Calculated properties

Q: What does DFT-PBEsol give for BaMg₃Te₄ (Pm-3m) (remark: doubtful: the cell and its end members may not have kept one structure)?
A: The mixing energy relative to BaTe and MgTe in the Fm-3m structure is 216.1 meV/atom.

Task: estimate the PBEsol+DMFT result for MoAl₅ (P-62m).
Answer: calculated E_g 0.0 eV

Task: estimate the optB88-vdW result for AlTaPt₂ (Pmm2) (lattice fixed to that of MgTaPt₂).
Answer: DOS within ~0.2 eV of E_F 0.470 states/eV per atom and ⟨v_F⟩ 4.509 10⁵ m/s

Task: estimate the DFT-PBEsol result for Pb₄CdS₃Se₂ (I4mm).
Answer: G_Hill 26.22 GPa, VRH Young's modulus 68.13 GPa, elastic stiffness constant C11 93.96 GPa, elastic stiffness constant C12 55.64 GPa, elastic stiffness constant C13 19.35 GPa and elastic stiffness constant C33 132.5 GPa

Q: What does DFT-PBEsol give for Pb₅C₄Ge (I-4m2) (+1% (001) biaxial strain, out-of-plane dimension fixed)?
A: The lowest q = 0 optical phonon frequency ν_opt (minus sign if imaginary) is 29.57 cm-1.

Q: What does DFT-HSE06 give for Co₃Si₂ (R-3m)?
A: The DOS within ~0.2 eV of E_F is 0.144 states/eV per atom, the spin polarization near E_F is 68.94 % and the largest single-site spin moment (m_max) is 1.589 μB.

Task: estimate the DFT-PBEsol result for Ga₂SSe₂ (I4₁md).
Answer: conduction-band effective mass 0.20 m₀

Task: estimate the DFT-PBEsol result for Cd2Be3STe4 (R3m).
Answer: Debye temperature derived from elastic moduli 253.3 K

Q: What does DFT-HSE06 give for L12 VPd₃ (+1.6% (111) biaxial strain) (remark: not the ground state)?
A: The calculated E_g is 0.0 eV.

Q: What does DFT-PBEsol give for Ca₃La₃AsP₂S₃ (Cm) (remark: doubtful)?
A: The conduction-band effective mass is 0.31 m₀.

Task: estimate the DFT-PBEsol result for Cu₃Ir₄Ge₂ (P-3m1).
Answer: bulk modulus 249 GPa

Q: What does PET-MAD-S 1.6 (machine-learned potential) give for Cu3Si (Pm-3m)?
A: The lowest q = 0 optical phonon frequency ν_opt (minus sign if imaginary) is 154.3 cm-1.

Q: What does HSE12s+SOC give for PdPbF₆ (R-3) (remark: doubtful: it relaxed to a cell whose proportions differ from the given one's by over 8%)?
A: The lowest q = 0 optical phonon frequency ν_opt (minus sign if imaginary) is 34.15 cm-1.

Q: What does DFT-r2SCAN give for Au₂Ge₂BiSb (Pm)?
A: The lattice parameter along the a axis is 5.016 Å, the D_calc is 10.59 g/cm3, the average nearest-neighbour interatomic distance is 2.695 Å, the minimum distance from Ge to its nearest neighbors is 2.603 Å and the maximum first-shell bond length around germanium is 2.659 Å.

Q: What does r²SCAN+D3(BJ) give for Sc₆YGaO₁₂ (R-3)?
A: The reciprocal of the direction-averaged inverse hole effective mass is 3.036 m₀, the largest normal-mode wavenumber at the simulation cell's Brillouin-zone center is 659.5 cm-1 and the mixing energy relative to Sc₃YO₆ and Sc₃GaO₆ in the R-3 structure is -20.12 meV/atom.

Q: What does r²SCAN+D3(BJ) give for As₄S₃O (P1)?
A: The V/N is 22 Å^3/atom.